Computed values

Al3BP4 (P-43m) by PBE+D3(BJ) => energy of mixing from BP and AlP in the F-43m structure 155.0 meV/atom
AlBP2 (P-4m2) by SevenNet-l3i5 (machine-learned potential) (remark: doubtful: the cell and its end members may not have kept one structure) => energy of mixing from BP and AlP in the F-43m structure 121.6 meV/atom